First-principles data

Within PET-OMat-S (machine-learned potential), Pd5Sn (R32) is found to have a formation energy of -0.34 eV per atom.

HfCuGeSi (P4/nmm) was studied in PBEsol, where its formation energy equals -0.52 eV per atom.

Within LDA, ZrTiMoPd (F-43m) is found to have a formation energy of -0.38 eV per atom.

Ge2S3Te (P3m1) was studied in rVV10, where its formation energy equals -0.19 eV per atom.

Ru2AuGa4 (I4/mmm) was studied in AM05, where its formation energy equals -0.18 eV per atom.

Nb2Si (P6_3/mmc) was studied in r²SCAN, where its formation energy equals -0.38 eV per atom.

Li2MgTiSe4 (P2/m) was studied in WC (remark: doubtful: it includes the strain energy of another functional's geometry), where its formation energy equals -1.20 eV per atom.

PdAlF6 (C2/m) was studied in vdW-DF-cx, where its formation energy equals -2.44 eV per atom.

ordered InP0.4As0.2Sb0.4 (I-4m2) was studied in r²SCAN, where its formation energy equals -0.29 eV per atom.

MgAg2SnSe4 (I-42m) was studied in r²SCAN, where its formation energy equals -0.58 eV per atom.

Within rVV10, silver gallium ditelluride (P3m1) is found to have a formation energy of 0.04 eV per atom. Experiment gives AgGaTe2 (I-42d) a formation enthalpy of -140.2 kJ/mol.

Within r²SCAN, Cd2SeTe (Pmmn) is found to have a formation energy of -0.51 eV per atom.

RuSn4P4 (P1) was studied in MACE-MPA-0 (machine-learned potential), where its formation energy equals -0.14 eV per atom.

BaRh3Ga2 (P6/mmm) was studied in SevenNet-0 (machine-learned potential), where its formation energy equals -0.66 eV per atom.

MnCoNiIn (F-43m) was studied in LDA, where its formation energy equals 0.05 eV per atom.

Within r2SCAN+D3(BJ), Y4Ge2Br3Cl (Cm) is found to have a formation energy of -1.87 eV per atom.

Li2HfZn2In (I4/mmm) was studied in PBEsol, where its formation energy equals -0.18 eV per atom.

In2Sn (C2/m) was studied in PET-MAD-S 1.6 (machine-learned potential), where its formation energy equals 0.07 eV per atom.

ordered LaZn2Al0.5Ga1.5 (C222) was studied in PET-OMat-S (machine-learned potential), where its formation energy equals -0.49 eV per atom.

SrAgP (P-6m2) was studied in PBEsol, where its formation energy equals -0.76 eV per atom.

antiperovskite Sr3SnO (Pm-3m) was studied in r²SCAN, where its formation energy equals -1.70 eV per atom.

gallium antimonate (P2/c) was studied in OFR2, where its formation energy equals -1.67 eV per atom.

Mo3AsP2 (P-6m2) was studied in r²SCAN, where its formation energy equals -0.56 eV per atom.

chalcopyrite cadmium tin diarsenide (I-42d) was studied in LDA, where its formation energy equals -0.08 eV per atom. As measured, it has a formation enthalpy of -60.7 kJ/mol.